{"formula": "AlB2-type manganese diboride", "sg": "#191", "case": "+2.25% shear strain between [1-100] and [0001]", "xc": "AM05", "net magnetization [μB/atom]": 0.00, "experiment": "unstrained MnB2 (P6/mmm): saturation moment per atom 0.19 μB (per Mn atom, corrected for Mn3B4 impurity)"}
{"formula": "ZrAuCuIn", "sg": "F-43m", "xc": "r2SCAN", "ΔH_f [eV per atom]": -0.38}